Calculated properties

SSe2Te3Zn6 [Pm], -1.5% isotropic strain within the (001) plane by PET-OMat-S (machine-learned potential) -> elastic strain energy 3.932 meV atom⁻¹, mean in-plane stress σ∥ (positive = tensile) -1.670 GPa
wolframite-type magnesium tungstate, +1% isotropic strain within the (001) plane by r2SCAN+rVV10 -> elastic strain energy 1.605 meV atom⁻¹, mean in-plane stress σ∥ (positive = tensile) 2.700 GPa
Al5Cu3Ru [I-4m2], uniaxially strained by +2.4% along [100] by PET-OMat-S (machine-learned potential) -> elastic strain energy 1.862 meV atom⁻¹, axial stress under uniaxial loading (tensile positive) 1.711 GPa
BaCu2O2 [I41/amd], +3% isotropic strain within the (001) plane by DFT-r2SCAN -> elastic strain energy 7.015 meV atom⁻¹, mean in-plane stress σ∥ (positive = tensile) 2.363 GPa
MoNb2O8 [Cmm2], [010] axis strained by -3.6%, remaining dimensions unchanged by DFT-r2SCAN -> elastic strain energy 22.23 meV atom⁻¹, axial stress under uniaxial loading (tensile positive) -13.74 GPa
ordered WSSe0.5Te0.5 [P3m1], ε_biax = -3% in the (0001) plane, all other strains zero by rev-vdW-DF2 -> elastic strain energy 30.02 meV atom⁻¹, mean in-plane stress σ∥ (positive = tensile) -8.331 GPa
zircon-type lanthanum vanadate, +1.5% isotropic strain within the (001) plane by DFT-PBEsol -> elastic strain energy 3.493 meV atom⁻¹, mean in-plane stress σ∥ (positive = tensile) 2.671 GPa
Pb4SnS5 [R-3m], +4.5% shear strain between [11-20] and [1-100] by DFT-r2SCAN -> elastic strain energy 5.664 meV atom⁻¹, σ_shear 1.533 GPa
Se8Sn2TiW [C2/m], +1% isotropic strain within the (001) plane by DFT-r2SCAN -> elastic strain energy 0.970 meV atom⁻¹, mean in-plane stress σ∥ (positive = tensile) 0.606 GPa
AlMo5 [Cmmm], -0.75% isotropic strain within the (010) plane by EAM (force field) -> elastic strain energy 1.972 meV atom⁻¹, mean in-plane stress σ∥ (positive = tensile) -2.658 GPa
CS2 [P42/mnm], +0.75% biaxial strain in the (001) plane by rVV10 -> elastic strain energy 0.019 meV atom⁻¹, mean in-plane stress σ∥ (positive = tensile) 0.058 GPa
Ag2BiIn5Ni2 [P3m1], -1.5% isotropic strain within the (0001) plane by DFT-PBEsol (remark: doubtful) -> elastic strain energy 3.097 meV atom⁻¹
HfCuIr2Co2Al2 [P-4m2], -3% biaxial strain in the (001) plane by PET-OMAD-S (machine-learned potential) -> elastic strain energy 10.29 meV atom⁻¹, mean in-plane stress σ∥ (positive = tensile) -3.326 GPa
Ga2BPAs2 [Imm2], +2% biaxial strain in the (001) plane by PET-OMat-S (machine-learned potential) -> elastic strain energy 6.900 meV atom⁻¹, mean in-plane stress σ∥ (positive = tensile) 2.763 GPa
Al6Te2Se3S [P3m1], -2% biaxial strain in the (0001) plane by PET-OMAD-S+D3(BJ) (machine-learned potential) -> elastic strain energy 6.735 meV atom⁻¹, mean in-plane stress σ∥ (positive = tensile) -2.201 GPa
Al2Ni [C2/m], ε_biax = +1.5% in the (100) plane, all other strains zero by PET-MAD-S 1.6 (machine-learned potential) -> elastic strain energy 5.128 meV atom⁻¹, mean in-plane stress σ∥ (positive = tensile) 3.927 GPa
anticotunnite lithium oxide, +3% isotropic strain within the (100) plane by rigid-ion Morse (force field) -> elastic strain energy 8.231 meV atom⁻¹, mean in-plane stress σ∥ (positive = tensile) 5.183 GPa
TaW3Mo4Ru4Pt4 [Immm], -4.5% biaxial strain in the (001) plane, other dimensions held by PET-OMat-S (machine-learned potential) -> elastic strain energy 136.5 meV atom⁻¹, mean in-plane stress σ∥ (positive = tensile) -35.99 GPa
BiNbO4 (bismuth niobate) [C2/c], ε_biax = +1.5% in the (010) plane, all other strains zero by DFT-r2SCAN -> elastic strain energy 5.954 meV atom⁻¹, mean in-plane stress σ∥ (positive = tensile) 5.061 GPa
wakefieldite (yttrium orthovanadate), ε_biax = +2% in the (100) plane, all other strains zero by DFT-r2SCAN (remark: doubtful: two programs disagree under PBEsol) -> elastic strain energy 10.97 meV atom⁻¹
anosovite-type tantalum(V) nitride, +2.25% [001]/[010] shear strain by PET-OMat-S+D3(BJ) (machine-learned potential) -> elastic strain energy 2.344 meV atom⁻¹, σ_shear 2.686 GPa
Cu3Ni2Ru [Pm], -1% isotropic strain within the (010) plane by MACE-MPA-0 (machine-learned potential) -> elastic strain energy 2.377 meV atom⁻¹, mean in-plane stress σ∥ (positive = tensile) -3.181 GPa
Ti5Nb [Amm2], -3% uniaxial strain along [001], other dimensions held by SevenNet-0 (machine-learned potential) (remark: doubtful) -> elastic strain energy 6.327 meV atom⁻¹, axial stress under uniaxial loading (tensile positive) -3.961 GPa
BaTiS4 [C2/c], -1% biaxial strain in the (100) plane by DFT-r2SCAN -> elastic strain energy 1.526 meV atom⁻¹, mean in-plane stress σ∥ (positive = tensile) -0.800 GPa
ordered Zr3Mo0.5W0.5N6 [Cm], uniaxially strained by +0.5% along [010] by PET-MAD-S 1.6 (machine-learned potential) -> elastic strain energy 0.340 meV atom⁻¹, axial stress under uniaxial loading (tensile positive) 1.711 GPa
CdHg3Te7Zn3 [R3m], +2.4% isotropic strain within the (0001) plane by SG4 -> elastic strain energy 8.232 meV atom⁻¹, mean in-plane stress σ∥ (positive = tensile) 1.754 GPa
Co2Fe3Mn2Pt [C2/m], uniaxially strained by +1.2% along [001] by PET-OMat-S (machine-learned potential) -> elastic strain energy 0.588 meV atom⁻¹, axial stress under uniaxial loading (tensile positive) 1.255 GPa
FeHf2Ir3 [Cmmm], uniaxially strained by -0.75% along [001] by SevenNet-l3i5 (machine-learned potential) -> elastic strain energy 0.395 meV atom⁻¹, axial stress under uniaxial loading (tensile positive) -1.029 GPa
GeNiSiZr2 [C2/m], -2.4% isotropic strain within the (001) plane by SevenNet-l3i5 (machine-learned potential) -> elastic strain energy 15.53 meV atom⁻¹, mean in-plane stress σ∥ (positive = tensile) -6.486 GPa
Pb3O4 [P42/mbc], -1% biaxial strain in the (100) plane by SevenNet-0 (machine-learned potential) -> elastic strain energy 0.497 meV atom⁻¹, mean in-plane stress σ∥ (positive = tensile) -0.424 GPa
hexagonal Ge3Mn5, -1.2% isotropic strain within the (0001) plane by CHGNet 0.3.0 (machine-learned potential) -> elastic strain energy 2.311 meV atom⁻¹, mean in-plane stress σ∥ (positive = tensile) -2.195 GPa
CoNi5 [P4/mmm], +0.5% isotropic strain within the (001) plane by MEAM (force field) -> elastic strain energy 0.419 meV atom⁻¹, mean in-plane stress σ∥ (positive = tensile) 1.226 GPa